compound & space group & system & theory & remark & result \\
\hline
clean Pd(111) & - & ordered monolayer of the phosphonic acid C8H19O3P (R-PO(OH)2 → RPO3H* + ½ H2, R = octyl), Γ = 5.09 molecules nm⁻², 1/cell & rev-vdW-DF2 & r2SCAN+rVV10's magnetism here may be an artefact & number of gauche torsions along the tails, N_g 0 per cell; average number of bonds to the surface 2 per molecule; average O(molecule)–Pd(surface) bond distance 2.14 angstrom \\
a-InGaO (In:Ga = 1:5) & - & Ga atom (bonded to 4 O; 2.68 Å from the defect) at interstitial H (charge -1; as H on metal; nearest metals Ga at 1.5 Å, Ga at 2.7 Å, Ga at 2.9 Å, In at 3.2 Å and Ga at 3.3 Å) & r2SCAN meta-GGA & not checked against measurements; a learned potential made the glass; usually not the lowest form at this charge; includes a lasting rearrangement of the glass; without the cell's charged background, about 0.2 eV higher per unit of positive charge; with the core hole its sign may differ & initial-state Ga 1s core-level shift (CLS) from the mean Ga binding energy in the defect-free film 0.27 eV; initial-state contribution to the Ga 1s binding energy shift, referenced to the same atom with no defect present -0.43 eV \\
2H-MoSe2 & - & Be_{Mo} & r²SCAN+rVV10 & - & net atomic charge of Be from Bader analysis, defect charge state 0 1.63 e; net atomic charge of Be from Bader analysis, defect charge state -1 1.63 e; net atomic charge of Be from Bader analysis, defect charge state -2 1.63 e \\
aqueous conversion of [Ce(SO4)(H2O)7]²⁺ (tricapped trigonal prismatic, singlet, ligand bound by 2 sulfuryl O) to [Ce(SO4)(H2O)6]²⁺ (dodecahedral, singlet, ligand bound by 2 sulfuryl O) & - & balanced by liquid water; ligand, in any protonation state: sulfate & LC-ωPBE-D3(BJ)/SMD//B3LYP-D4 with no outer waters & not checked against measurements & standard ΔG at 25 °C 0.1 kJ/mol \\
reaction AlH3(N(CH3)3)* → AlH3* + N(CH3)3* on Al-terminated Al3Ti(110) precovered with 15.0 F per nm² & - & lateral cell area: 1.4 nm² & harmonic transition-state theory on rev-vdW-DF2 & this method missed its lab check on clean surfaces' barriers; the surface itself rearranges; counts from the reactant's rearranged layer; may include a further rebuilding of the surface; may be too fast, as any rise to the separated fragments isn't counted & decadic logarithm of the reactive sticking coefficient at 300 °C in the absence of blocking by the layer -10.4 \\
2H-MoTe2 & P63/mmc & Co on Mo's site & G0W0@r²SCAN + r²SCAN+rVV10 relaxation energies & less sure for a partly filled d or f shell; not converged with the cell's size; not checked against measurements & trap level E_t − E_v (+1/0) 0.22 eV \\
heavily doped Ge (Fd-3m) with Be substituting for 1.56% of the host atoms (6.8×10²⁰ cm⁻³) & - & neutral dopants in a periodic supercell, undoped r2SCAN lattice parameters, without SOC, CBM taken at L & TASK on r²SCAN geometries & not checked against measurements & penetration of the Fermi level into the valence band 0.529 eV; ε_c − ε_F 1.266 eV \\
a-InGaO (In:Ga = 3:1) & - & Ga atom (neighbours O at 1.89, 1.89, 1.91 and 1.99 Å; H at 1.86 Å; nearest metal In at 3.10 Å; 1.86 Å from the defect) at an O vacancy holding two H (charge +2; as one H on metal and a hydroxyl; the missing O was bonded to 3 In and 1 Ga; nearest metals Ga at 2.0 Å, In at 2.1 Å, In at 2.2 Å, In at 2.4 Å and In at 3.6 Å) & LAK on r²SCAN geometries & such values missed their lab check; a learned potential made the glass & gallium-71 quadrupolar coupling C_Q 18.8 MHz; η_Q 0.41 \\
SiC & F-43m & O on C's site at the perfect screw dislocation, Burgers vector 1/2⟨110⟩, line along ⟨110⟩, core structure: glide set, reconstructed with a double period, one defect per 12.3 Å of line & r2SCAN meta-GGA & - & d_min(O–X) in bulk, X = any neighboring atom, charge state +2 2.00 angstrom; Löwdin atomic charge on O in the bulk (q = +2) -0.68 e \\
polar orthorhombic Hf0.5Zr0.5O2(001) thin film (space group Pca2_1) with silicon-terminated CoSi2(001) top and bottom electrodes shorted together & - & 8 cation planes thick, ordered alloy, fluorite-type CoSi2 strained to fit the film, abrupt single-domain model, polarization counted from cubic fluorite, with 1/2 O added for each outermost cation at its top interface, polarized toward the top interface, planes counted from the interface that the polarization points away from & r²SCAN+rVV10 & not checked against measurements; the electrode is strained by up to 5.1% & out-of-plane component of the cation–anion relative polar displacement for cation layer 8 0.27 angstrom \\
pre-reaction complex of the gas-phase protolysis Ta(NH2)Cl4 + NH3 → Ta(NH2)2Cl3 + HCl & - & spin multiplicity 1 & ωB97X-D3(BJ) & - & separation of the hydrogen and chlorine atoms between which the reaction forms a bond 2.71 angstrom; Mayer bond order (MBO) of the H–Cl bond created during the reaction 0.00 \\
the reaction TaCp2(NH)* → TaCp2* + NH* on N-terminated ε-TaN(10-11) & - & - & harmonic transition-state theory on RPBE//rev-vdW-DF2 & - & log10(k_1/s⁻¹), forward step, T = 200 °C 5.2; log10(k_1/s⁻¹), forward step, T = 300 °C 6.6; log10(k_1/s⁻¹), forward step, T = 400 °C 7.6; base-10 logarithm of the per-site reverse rate constant in s⁻¹ at 300 °C and unit coverages 1.0 \\
second transition-state structure of H2F3⁻-induced Si-O bond rupture in aqueous Si(OSiH3)(CH3)2-OSiH3 (low-k OSG cluster) & - & 3 further explicit waters, etchant at 1 mol/L, associative path; at this point: Si-O breaks & ωB97M-V/SMD//B3LYP-D4 & - & Wiberg bond order (WBO) of the silicon–oxygen bond to the leaving group 0.19; IAO charge on the central Si atom 1.72 e; IAO partial charge of the leaving oxygen atom -0.91 e \\
atomic B on the Si-terminated C49-TiSi2(021) surface & - & axes a < c < b, 1.2 B atoms/nm², most stable site & BEEF-vdW on rescaled rev-vdW-DF2 geometries & the same calculation in rev-vdW-DF2 missed its lab check on pure metals; the real surface would probably be partly covered by its own adatoms & B adsorbate formation energy relative to BH3(g) less 3/2 H2(g) (negative means exothermic) -0.61 eV \\
ordered Mg0.125Zn0.875Se & F-43m & Bi_{Se}, ordered alloy, 16e site, 4 Zn neighbours at a mean 2.47 Å & r²SCAN with HSE06 band edges & this method missed its lab check on levels & zero-phonon line for hole capture in charge state -1 1.36 eV; relaxation energy E_rel (hole capture, initial charge -1) 0.34 eV; avg. phonon energy (h⁺ capture at q = -1) 22 meV; lower bound on the Huang–Rhys factor S for hole capture in charge state -1 15.6; classical activation barrier to radiationless hole capture at a centre of charge -1 0.77 eV; emission FWHM at room temperature for hole capture in charge state -1 0.32 eV \\
ordered Ga0.5Al0.5Sb & P-4m2 & C_{Sb}, ordered alloy, at the chemical-potential limit that minimizes the defect formation energy, μ_C = 0 eV and μ_Sb = -0.09 eV referenced to the elements & r²SCAN+rVV10 with HSE06 band edges & not checked against measurements & energy of formation for net charge -1 with the electron chemical potential at the VBM 2.56 eV; formation energy with the Fermi level at midgap 2.02 eV \\